Calculated properties

Formula, Space group, Method, Result, observed
BiK2CsI6, R3, r2SCAN+rVV10, Cs 5p orbital occupancy per atom 6.0; occupied Cs 5p band centre relative to the VBM -7.11 eV; K 3p orbital occupancy per atom 6.0; occupied K 3p band centre relative to the VBM -12.43 eV; Bi 6s orbital occupancy per atom 2.0; occupied Bi 6s band centre relative to the VBM -9.76 eV, -
eriochalcite (CuCl2·2H2O), -, r2SCAN+rVV10, "m*h,b 1.9 mₑ; hole effective mass along the a axis 4.1 mₑ; hole mass parallel to the c-axis 5.8 mₑ", -
RhNiTe4, C2/m, r2SCAN+rVV10, unscreened free-electron (Drude) plasma energy 4.21 eV; lowest bare plasma energy over all polarisations 3.34 eV; lowest plasmon energy ħω_pl 18.62 eV; plasmonic FOM (−Re ε/Im ε) at 633 nm 0.24; solar absorptance of an opaque sample 39 %; visible light transmittance of a 10 nm film 23 %, -
KLiZn2Br6, C2/c, r2SCAN+rVV10, volume 30.6 Å³/atom, -
MnY2Te4, Fd-3m, r2SCAN+rVV10, E_above_hull 28 meV per atom; cohesive energy 4.50 eV atom⁻¹; crystallographic density Dx 5.19 g/cc; spin-orbit-corrected formation energy per atom -1.329 eV atom⁻¹, -
SrBa3Si2O8, P-3m1, r2SCAN+SOC, SOC-induced valence-band spin splitting 0.00 meV; spin-splitting parameter α of the valence band 0.00 eV Å; spin splitting of the conduction band 0.00 meV; k-linear conduction-band spin-splitting coefficient 0.00 eV Å, -
Ba3Pt2Zn3, Cmcm, r2SCAN, E_form -0.60 eV atom⁻¹, -
2H-silicon carbide, P63mc, r2SCAN, bulk modulus divided by modulus of rigidity 1.13; speed of sound (longitudinal) 12.4 km/s; transverse sound velocity 7.90 km/s; average sound velocity 8.69 km/s; θD 1187 K; amorphous limit of the lattice thermal conductivity 3.3 W m-1 K-1, "SiC (3C, F-43m): Debye temperature 1200 K (300 K); SiC (phase not stated): longitudinal speed of sound 11400 m/s (ceramic, sintered plate, average of nine points, ultrasonic pulse-echo), transverse speed of sound 7.3 km/s"